- CdZnSe2 (space group R3m), neutral Zn vacancy (site 2 of 2), 32-atom cell, from the pure elements: SCAN (remark: doubtful: it includes the strain energy of another functional's geometry) defect formation enthalpy ΔH_f 3.49 eV
- trigonal SnGeSiO₆ (112̄0) (space group P312, #149), 9.6 Å film: HSE06 computed E_gap 3.46 eV
- tetragonal Pd₂RhV₂ (001) (space group I4/mmm, #139), 9.4 Å film: GGA-PBEsol E_vac − E_F 4.48 eV
- Al₄Ni₃Ru₂Ti, (110) surface slab, about 8 Å thick, with Si for the outermost Al: HSE12s density of electronic states g(E) within roughly 0.2 eV on either side of the Fermi level 0.414 states/eV per atom